Computed values

LaF3(0001), ligand transfer F* + AlH(CH3)2 → H* + AlF(CH3)2, which hands H to a top La atom (originally bonded to 9 F), 1.33 nm² cell by ωB97M-V//r2SCAN+rVV10 (remark: not checked against measurements; other bonds change too) → net reaction energy including product desorption, relative to the separated reactants 0.51 eV, final-state energy before desorption, relative to the separated reactants -1.25 eV, E_des of the gaseous product 1.76 eV
amorphous InGaZnO4 with 6.9 OH per nm², band of the bend of OH bonded to Ga and In (mixed with the Ga-O stretch of OH bonded to Ga and In; the lower in wavenumber of 2 such; one mode per cell) at the reacting site after the step O-MoO2Cl* + H2O → O-MoO2(OH)* + HCl (earlier: MoO2Cl2 binds at O-H and loses Cl as HCl), 1.2 nm² cell by rev-vdW-DF2 (remark: not checked against measurements; one small patch, and a learned potential made the glass; the product may have lower forms) → out-of-plane IR intensity per cell 0.0 km/mol
an extra C atom in amorphous Ta50C25N25, mean over cells, without zero-point energy by PBEsol on rescaled r2SCAN geometries (remark: not checked against measurements; a most stable site has a host atom moved to another place, and a lower one may have been missed; one hop may have a higher saddle; exchange with the host's own atoms wasn't searched, and may be easier; for H in metallic glasses such barriers are mostly above the measured ones; a learned potential made the glass) → activation energy for diffusion 3.10 eV
hydroxylated α-Al2O3(0001) surface bearing 15.3 bridging OH per nm², reaction O-H* + Cu(hfac)(vtms) → O-Cu(vtms)* + Hhfac (first ligand exchange; vtms = vinyltrimethylsilane), slab area 1.37 nm² per cell by r2SCAN+rVV10 (remark: not checked against measurements) → reactant adsorption energy (negative if bound) -1.56 eV, energy of the separated products relative to the separated reactants 0.69 eV, ΔE from infinitely separated reactants to infinitely separated products for the best of the sites tested 0.39 eV, reaction energy ΔE from non-interacting reactants to adsorbed products, desorption not included -0.15 eV, gaseous product desorption energy 0.84 eV
adsorbate-free β-Si3N4(0001), surface N atom (bonded to 2 Si, and to Al of the adsorbate; 0.3 Å below the adsorbate-free surface's top heavy atom) beside intact adsorbed AlMe2(OiPr), adsorbed at a surface density of 0.67 × 10¹⁴ per cm² by PBEsol ΔSCF on r2SCAN+rVV10 geometries (remark: its lab check passed, but had no case like this; the surface is metastable, as it has a lower form; at best metastable, as a reacted form is lower) → EB(N 1s) (adsorbate-free surface E_vac = 0, calibrated to one experimental line) 402.93 eV, binding energy offset of the nitrogen 1s photoemission peak from the substrate's own peak 0.12 eV
polar orthorhombic (Pca21) Hf0.5Zr0.5O2 with C on 3.12% of the anion sites and compensating vacancies on 3.12% of the O sites, zero stress, single Hf16Zr16C2O60 SQS cell, homogeneous polarization switching with polar and spacer layers interchanged by DFT-PBEsol (remark: the same calculation in r2SCAN+rVV10 missed its lab check; real films switch at far lower fields) → theoretical intrinsic coercivity from the steepest slope of the polarization-reversal path, forward 8.5 MV/cm, Ec (intrinsic, max. path slope, backward) 3.7 MV/cm
amorphous In-Ga mixed oxide with a molar In-to-Ga ratio of 1:2, Ga atom (bonded to 4 O; 2.96 Å from the defect) at interstitial H (charge -1; as a hydroxyl; nearest metals Ga at 2.3 Å, Ga at 2.4 Å, Ga at 2.6 Å, Ga at 3.0 Å and In at 3.3 Å) by HSE06 on r2SCAN geometries (remark: such values missed their lab check; a learned potential made the glass; metals trap two of the electrons, and in HSE06 such forms are almost never as stable as charge +1) → C_Q(⁷¹Ga) -12.5 MHz
H-passivated 2×1 Si(100) surface with each dimer atom capped by a single H, one impact of a neutral 25 eV He atom, vertical incidence, aimed 0.1 Å from the highest Si, line passing 0.58 Å from an H at z = +1.4 Å and 0.10 Å from an Si at z = 0 (z up from the top), slab 0 K, at the projectile's peak force by DFT-r2SCAN (remark: not checked against measurements; one trajectory, not a mean) → potential energy relative to the slab at rest and the projectile at infinity 12.51 eV
Ag impurity at the (10-13) symmetric tilt boundary with [1-210] tilt axis in hexagonal close-packed Ru, one solute per 0.67 nm² of GB, occupying the Ru site that is most compressed by DFT-r2SCAN (remark: this method missed its lab check) → segregation energy ΔE_seg from a bulk Ru substitutional site (negative if bound) -0.50 eV
SiH(SiH3)2-H + H2O2 reaction (aqueous Si-H oxidation, cluster model of Si), 1 explicit waters beyond the reactants, c(etchant) = 1 mol/L, multistep oxidation by ωB97M-V/C-PCM//B3LYP-D4 (remark: this method missed its lab check; the change with temperature is unreliable) → log10 k (Eyring, per bond, k in s⁻¹, 80 °C, 1 M etchant) -12.0
the gas-phase ligand exchange Ta(CH3)3Cl2 + SiH3N(CH3)2 → Ta(N(CH3)2)(CH3)3Cl + SiH3Cl by PW6B95-D3(BJ)//ωB97X-D3(BJ) (remark: not checked against measurements) → 298 K activation enthalpy for the singlet channel measured from the separated-reactant asymptote 61.8 kJ/mol
cubic Mo in Im-3m, no. 229, substitutional Ti-S pair (both on Mo sites), 108 atoms in the defect-free supercell by RPBE on rescaled r2SCAN geometries (remark: not checked against measurements; only an order of magnitude, with no vibrational entropy) → base-10 logarithm of the mass-action constant for pair formation at 100 °C (dilute solution, concentrations per host atom) 1.1, base-10 logarithm of the mass-action constant for pair formation at 400 °C (dilute solution, concentrations per host atom) 0.6
HfSiO4 in I41/amd, interstitial Fe by DFT-HSE06 (remark: a lower state may be missing; this method missed its lab check on levels) → full width at half maximum of the emission band at room temperature for hole capture at charge +1 0.69 eV
the reaction SiF2CH3* → SiFCH3* + F* on Si-terminated HfSi(210) (axes b < c < a) by harmonic transition-state theory on rev-vdW-DF2 (remark: this method missed its lab check on barriers) → log10 of the rate constant of the forward reaction in s⁻¹ at 200 °C 10.8, log10 of the rate constant of the forward reaction in s⁻¹ at 300 °C 11.2, log10 of the rate constant of the forward reaction in s⁻¹ at 400 °C 11.4, log10 of the site-normalized backward rate constant in s⁻¹ at unit coverages, 300 °C 9.3
amorphous Ga-Zn oxide (Ga:Zn = 5:1), O atom (bonded to 2 Ga and 1 Zn; 3.07 Å from the defect) at interstitial H (charge -1; as a hydroxyl; nearest metals Ga at 2.5 Å, Ga at 2.5 Å, Ga at 2.5 Å, Zn at 2.6 Å and Ga at 3.2 Å) by LAK on r2SCAN geometries (remark: such values missed their lab check; a learned potential made the glass; metals trap two of the electrons) → ¹⁷O quadrupole coupling constant (C_Q) 5.17 MHz
AlN:Sr,Ti (8.33 and 8.33 cat%, respectively), layered hexagonal structure with the layers fixed flat, fully relaxed, single Al40Sr4Ti4N48 SQS by DFT-PBEsol (remark: not checked against measurements) → a-axis lattice constant 3.390 angstrom, c-axis lattice parameter 4.292 angstrom